Computed values

Crystal  Symmetry  Method  Result
Hf4Co2AsP  Pm  r²SCAN  mean Bader charge (Hf) 1.53 e; mean Bader charge (Co) -1.48 e; mean Bader charge (As) -1.52 e; mean Bader charge (P) -1.65 e
bismuth magnesium hafnium oxide Bi₂MgHfO₆  #14  r²SCAN  mean Bader charge (Bi) 1.92 e; mean Bader charge (Mg) 1.77 e; mean Bader charge (Hf) 2.67 e; mean Bader charge (O) -1.38 e